Simulation summary

Q: What does DFT-r2SCAN give for a neutral O vacancy in CoNbO4 in I41md (O-rich)?
A: The defect formation energy is 3.06 eV.

Task: estimate the DFT-r2SCAN result for a neutral N vacancy ($\mathrm{V_{N}}$) in orthorhombic Ta$_{2}$BN in #63 (N-rich regime).
Answer: defect formation energy 2.62 eV

Task: estimate the r²SCAN+rVV10 result for a neutral In vacancy in SrIn2Se4 in Pnma (In-rich).
Answer: defect formation energy 3.60 eV

Task: estimate the DFT-r2SCAN result for a neutral Zn vacancy ($\mathrm{V_{Zn}}$) in orthorhombic YIrZn in #62 (Zn-rich regime).
Answer: defect formation energy 1.84 eV

Task: estimate the r²SCAN+U result for a neutral Ni vacancy ($\mathrm{V_{Ni}}$) in rhombohedral MgNi$_{2}$O$_{3}$ in #160 (Ni-rich regime).
Answer: defect formation energy 3.41 eV

Q: What does DFT-r2SCAN give for a neutral Dy vacancy ($\mathrm{V_{Dy}}$) in orthorhombic DyRuSi$_{2}$ in #57 (Dy-rich regime)?
A: The defect formation energy is 4.19 eV.

Q: What does r²SCAN+U give for a neutral O vacancy in BiCoGeO5 in Pbam (O-rich)?
A: The defect formation energy is 2.57 eV.

Q: What does DFT-r2SCAN give for a neutral Nd vacancy in NdOsB4 in Pbam (Nd-rich)?
A: The defect formation energy is 4.71 eV.

Task: estimate the DFT-r2SCAN result for a neutral Pt vacancy ($\mathrm{V_{Pt}}$) in Cu3Au-type Pt$_{3}$In (Pt-rich regime).
Answer: defect formation energy 1.06 eV

Task: estimate the DFT-r2SCAN result for a neutral O vacancy in Ga2Al4O9 in P3c1 (O-rich).
Answer: defect formation energy 5.87 eV

Q: What does r²SCAN+rVV10 give for a neutral Te vacancy ($\mathrm{V_{Te}}$) in tetragonal Sr$_{4}$LaBiTe$_{4}$ in #87 (Te-rich regime)?
A: The defect formation energy is 4.68 eV.

Q: What does DFT-r2SCAN give for a neutral Te vacancy in Li2Sr2Mg2SiTe3 in Pm (Te-rich)?
A: The defect formation energy is 4.08 eV.